Simulation summary

Within DFT-r2SCAN, Ti3Cu3Ga2 [Pmmm] is found to have an interband imaginary permittivity ε″ at 0.5 eV of 50, an interband imaginary permittivity ε″ at 0.75 eV of 42, an interband imaginary permittivity ε″ at 1 eV of 31, an interband imaginary permittivity ε″ at 1.25 eV of 26, an interband imaginary permittivity ε″ at 1.5 eV of 23 and an interband imaginary permittivity ε″ at 2 eV of 17.

BaIrAl2 [Cmcm] was studied in DFT-r2SCAN, where its interband imaginary permittivity ε″ at 3 eV equals 7.2 and its interband imaginary permittivity ε″ at 5 eV equals 4.9.

ScHfIrZn [F-43m] was studied in DFT-r2SCAN, where its interband imaginary permittivity ε″ at 0.5 eV equals 50, its interband imaginary permittivity ε″ at 0.75 eV equals 41, its interband imaginary permittivity ε″ at 1 eV equals 30, its interband imaginary permittivity ε″ at 1.25 eV equals 27, its interband imaginary permittivity ε″ at 1.5 eV equals 26 and its interband imaginary permittivity ε″ at 2 eV equals 11.

YbRuIrGe2 [I-4m2] was studied in DFT-r2SCAN, where its interband imaginary permittivity ε″ at 0.5 eV equals 50, its interband imaginary permittivity ε″ at 0.75 eV equals 31, its interband imaginary permittivity ε″ at 1 eV equals 19, its interband imaginary permittivity ε″ at 1.25 eV equals 15, its interband imaginary permittivity ε″ at 1.5 eV equals 15 and its interband imaginary permittivity ε″ at 2 eV equals 15.

Mg3ZnSn3 [Cmmm] was studied in DFT-r2SCAN, where its interband imaginary permittivity ε″ at 0.5 eV equals 127, its interband imaginary permittivity ε″ at 0.75 eV equals 43, its interband imaginary permittivity ε″ at 1 eV equals 41, its interband imaginary permittivity ε″ at 1.25 eV equals 31, its interband imaginary permittivity ε″ at 1.5 eV equals 20 and its interband imaginary permittivity ε″ at 2 eV equals 11.

Within DFT-r2SCAN, Lu5Si3B [P63/mcm] is found to have an interband imaginary permittivity ε″ at 0.5 eV of 52, an interband imaginary permittivity ε″ at 0.75 eV of 34, an interband imaginary permittivity ε″ at 1 eV of 24, an interband imaginary permittivity ε″ at 1.25 eV of 22, an interband imaginary permittivity ε″ at 1.5 eV of 20 and an interband imaginary permittivity ε″ at 2 eV of 16.

Zr4NbC5 [I4/mmm] was studied in DFT-r2SCAN, where its interband imaginary permittivity ε″ at 3 eV equals 12 and its interband imaginary permittivity ε″ at 5 eV equals 10.

Ni2Pt [Cmcm] was studied in DFT-r2SCAN, where its interband imaginary permittivity ε″ at 0.5 eV equals 112, its interband imaginary permittivity ε″ at 0.75 eV equals 51, its interband imaginary permittivity ε″ at 1 eV equals 42, its interband imaginary permittivity ε″ at 1.25 eV equals 40, its interband imaginary permittivity ε″ at 1.5 eV equals 35 and its interband imaginary permittivity ε″ at 2 eV equals 23.

Within DFT-r2SCAN, Ca3Ru2Ga9 [Immm] is found to have an interband imaginary permittivity ε″ at 0.5 eV of 61, an interband imaginary permittivity ε″ at 0.75 eV of 48, an interband imaginary permittivity ε″ at 1 eV of 34, an interband imaginary permittivity ε″ at 1.25 eV of 26, an interband imaginary permittivity ε″ at 1.5 eV of 17 and an interband imaginary permittivity ε″ at 2 eV of 20.

Ba2In3Al5 [P-4m2] was studied in DFT-r2SCAN, where its interband imaginary permittivity ε″ at 0.5 eV equals 30, its interband imaginary permittivity ε″ at 0.75 eV equals 31, its interband imaginary permittivity ε″ at 1 eV equals 22, its interband imaginary permittivity ε″ at 1.25 eV equals 20, its interband imaginary permittivity ε″ at 1.5 eV equals 27 and its interband imaginary permittivity ε″ at 2 eV equals 31.

Y4SbTe3 [Pm-3m] was studied in r2SCAN+rVV10, where its interband imaginary permittivity ε″ at 0.5 eV equals 9.5, its interband imaginary permittivity ε″ at 0.75 eV equals 2.2, its interband imaginary permittivity ε″ at 1 eV equals 1.6, its interband imaginary permittivity ε″ at 1.25 eV equals 1.4, its interband imaginary permittivity ε″ at 1.5 eV equals 1.9 and its interband imaginary permittivity ε″ at 2 eV equals 3.3.

Within DFT-r2SCAN, Pd3ScO6 [Cmmm] is found to have an interband imaginary permittivity ε″ at 3 eV of 8.3 and an interband imaginary permittivity ε″ at 5 eV of 5.6.